Simulation summary

| formula | symmetry | case | method | result |
|---|---|---|---|---|
| titanium monosilicide (TiSi) | Pnma | Cr diffusion via vacancies, on the Ti site, paired with a V_Ti, axes b < c < a | PBEsol on r2SCAN geometries | magnetic moment of Cr at the transition state 0.99 Bohr magnetons |
| hafnium nitride (HfN) | Fm-3m | Cr diffusion via vacancies, substitutional on the Hf site, paired with V_Hf | PBEsol on r2SCAN geometries | magnetic moment of Cr at the transition state 1.06 Bohr magnetons |
| NiAl | Pm-3m | Cr on Ni's site | PBEsol on r2SCAN geometries | magnetic moment on the Cr atom 2.20 Bohr magnetons |